* delafossite CuEuO2(10-11) surface, terminated by a half layer of Eu, with O beneath: r2SCAN meta-GGA surface energy per unit area 1.28 J/m^2